Calculated properties

Formula; Space group; Case; Method; Remark; Result; experimental value
Cu2ZnIn2Se5; Cm, #8; -; PBEsol; -; formation energy -0.4 eV/atom; -
Mg4CdHgZn2Se8; Pm, #6; -; HSE06; -; energy of mixing from Mg2HgZnSe4 and Mg2CdZnSe4 in the R3m structure 0.048 meV/atom; -
TiNb3CN3; Pm-3m; P substituting for C, 1 in 4; r2SCAN; -; density of states within about 0.4 eV of the Fermi level 0.405 states/eV per atom; -
Ni8SnAs2; P-1, #2; -; r2SCAN+rVV10; -; density of states within about 0.4 eV of the Fermi level 0.696 states/eV per atom; -
Pd3Ni4; R3m, #160; -; MEAM (force field); -; "elastic constant C44 55.93 GPa; Poisson's ratio (Hill average) 0.342; longitudinal speed of sound in a polycrystal 5.198 km/s; transverse speed of sound in a polycrystal 2.550 km/s; elastic Debye temperature 364.0 K"; -
MgSiO3 post-perovskite; Cmcm; Br substituting for O (site 2 of 2), 1 in 36; AM05; -; "calculated widest gap near the Fermi level 4.238 eV; calculated gap between filled and empty levels 0.000 eV"; undoped MgSiO3 (enstatite, Pbca): band gap = 8.8 eV (300 K, normal-incidence specular reflectance)
K2LiRhH6; Fm-3m, #225; -; PBEsol; -; electron effective mass 0.62 m_e; -
Mg3Pt3Al2; P6_3/mcm, #193; Pb-on-Mg substitution (Pb_Mg), 1/12 substitution; PET-OMat-S (machine-learned potential); -; substitution energy 1.2 eV; -
RhAsTe; P2_13, #198; (001) surface plane, 12.3 Å thick; OFR2; -; electron affinity 4.6 eV; -
AuGaSe2; P4_2/m, #84; (101) surface plane, 4.4 Å thick; HSEsol; -; calculated smallest direct gap 3.004 eV; -
CrFe3Co8; Cm, #8; -; PBEsol; doubtful; calculated band gap 0.0 eV; -
TiRh2Ni; P4/mmm, #123; neutral Ni-on-Rh antisite (Ni_Rh), 32-atom supercell, referenced to the pure elements; HSE06; doubtful: it includes the strain energy of another functional's geometry; formation energy 0.6 eV; -